Computed values

Crystal  System  Theory  Result
4H-silicon carbide  As$_{\mathrm{Si}}$–Be$_{\mathrm{Si}}$, 4H polytype, q = 0, S = 1/2, Si(h)–Si(k) pair, ≈C1 point group  PBEsol on HSE06 geometries  net spin on all the As atoms 0.00 electrons; net spin on all the Be atoms 0.05 electrons; net spin on all the C atoms 0.87 electrons; net spin on all the Si atoms 0.07 electrons
alpha-gallium nitride  As$_{\mathrm{N}}$–Mn$_{\mathrm{Ga}}$, charge state +2, S = 1, approximately C_3v symmetry  PBEsol on HSE06 geometries  net spin on all the As atoms -0.02 electrons; net spin on all the Ga atoms 0.12 electrons; net spin on all the Mn atoms 1.84 electrons; net spin on all the N atoms 0.07 electrons